DFT results

Compound  Space group  Case  Theory  Result  observed
Y2RhGa3  Cm, monoclinic  -  r2SCAN+rVV10  modulus of rigidity (G) 45 GPa; Young's modulus of elasticity 117 GPa  -
BaZnGa3(100) surface  I4mm, tetragonal  -  DFT (r2SCAN)  vacuum work function 3.47 eV  -
LiYb2Cl5  C2/c, monoclinic  -  r2SCAN+rVV10  net magnetization 0.00 μB per atom  -
CaNi7O12(310) surface  Im-3, cubic  -  DFT (r2SCAN)  surface energy 1.55 J/m^2  -
Sc2FeIr5B2  P4/mbm, tetragonal  -  DFT (r2SCAN)  bulk modulus 251 GPa  -
Ca7Ag16HgTe16  C2/m  -  HSEsol  crystallographic density D_x 6.61 g/cc; energy relative to competing phases 19 meV atom⁻¹  -
SbS  P21/c  (30-2) surface  r2SCAN+rVV10  surface energy 0.20 J/m^2  -
GaSe  I4/mcm  -  r2SCAN+rVV10  crystallographic density D_x 5.33 g/cc; energy relative to competing phases 208 meV atom⁻¹; energy of cohesion 3.33 eV atom⁻¹  GaSe (hexagonal (lamellar)): density 5.01 g/cm³